Calculations on a Si atom (in Cl4H2NSi2; bonded to N, Cl and Si, and to O of the surface) of the adsorbed product of the step O-Si(SiCl3)Cl2* + NH3 → O-Si(SiCl3)Cl(NH2)* + HCl (earlier: Si2Cl6 binds at O-H and loses Cl as HCl; SiCl3 = trichlorosilyl) on hydroxylated α-cristobalite SiO2(101) (single silanols, 4.9 OH/nm²) (coverage 0.61 per nm²) with r2SCAN ΔSCF on r2SCAN+rVV10 geometries (remark: not checked against measurements; the product may have lower forms) yield a ΔEB(Si 2p3/2) relative to Si coordinated by 3 Cl and one Si in Si2Cl6 gas of -1.02 eV, a ΔBE_initial-state(Si 2p3/2) vs. Si bonded to 3 Cl and Si in Si2Cl6(g) of -0.69 eV and a Si 2p3/2 final-state shift vs. Si with 3 Cl and one Si as nearest neighbors in Si2Cl6 vapor of -0.33 eV.

Calculations on a Si atom (bonded to 2 N and 2 C) of intact adsorbed SiMe2(NMe2)2 on bare Ru(0001) (coverage 0.99 per nm²) with RPBE ΔSCF on r2SCAN+rVV10 geometries (remark: not checked against measurements; the hole is probably overscreened in this small cell) yield a core-level Si 2p3/2 binding-energy shift (relative to Si bonded to 2 N and 2 C in gaseous SiMe2(NMe2)2, after adding the adsorbate-free surface's work function) of 0.88 eV.